crystal  symmetry  case  method  remark  result
Ca2TaSnO6  R3, #146  -  r2SCAN meta-GGA  -  volume 13.4 Å³ per atom
M'-type LuTaO4  -  +1% biaxial strain parallel to (100)  r2SCAN meta-GGA  -  longest distance from Lu to its first shell of neighbours 2.598 Å; strain normal to the (100) plane -0.596 %
Ta2NiAs  P21/m, #11  (100) biaxial strain, ε∥ = +2%, ε⊥ = 0  r2SCAN meta-GGA  -  mean distance to the nearest neighbour 2.463 Å; shortest distance from Ta to its first shell of neighbours 2.584 Å; longest distance from Ta to its first shell of neighbours 3.168 Å
As5P3  P1, #1  ordered P1 structure with 58% unlike-atom pairs  RPA@r2SCAN  -  energy relative to the P1 order with 75% unlike pairs -7.233 meV/atom
TaMoCN  P3m1, #156  ordered P3m1 structure with 19% unlike-atom pairs  PET-MAD-S 1.6 (machine-learned potential)  -  volume 10.7 Å³ per atom
Zr2Sn  I4/mcm  -  OFR2  -  volume 22.5 Å³ per atom
Ga2AlN2Sb  P63mc  -  rSCAN  -  calculated band gap 0.00 eV
CdCoF5  Immm, #71  under +2.4% shear between [010] and [001]  vdW-DF-cx  -  density of states within about 0.2 eV of the Fermi level 0.754 states/eV per atom; spin polarisation near the Fermi level -74.37 %; largest spin moment on one atom 2.770 μB
IrAgNi2Al4  R-3m  -  DFT-LDA  -  formation energy -0.59 eV per atom
CrZn3  I4/mmm, #139  -  PET-OMat-S (machine-learned potential)  -  volume 14.4 Å³ per atom
BaMg3Ge8O20  Pm, #6  -  DFT (PBEsol)  doubtful: two programs disagree under PBEsol  hole mass (harmonic mean over directions) 2.584 m_e
BaCd3O4  Cmmm, #65  -  vdW-DF2  -  calculated band gap 0.00 eV
Mn2B  Fddd, #70  +3% biaxial strain parallel to (100)  DFT (PBEsol)  -  density of states within about 0.4 eV of the Fermi level 1.092 states/eV per atom; energy relative to the unstrained cell 31.07 meV/atom; mean in-plane stress, positive in tension 18.38 GPa
Mg2CdZn4O7  R3m, #160  uniaxially strained by -4.5% along [0001], zero transverse strain  DFT (PBEsol)  -  electron effective mass 0.16 electron masses
Sr2Se3  P-1, #2  -  r2SCAN meta-GGA  -  electron effective mass 0.33 electron masses
ordered Mg0.4Cd0.6Se  I-4m2, #119  -  r2SCAN meta-GGA  -  shear modulus (Hill average) 16.11 GPa; Young's modulus (Hill average) 43.68 GPa; elastic constant C11 77.72 GPa; elastic constant C12 30.56 GPa; elastic constant C13 44.43 GPa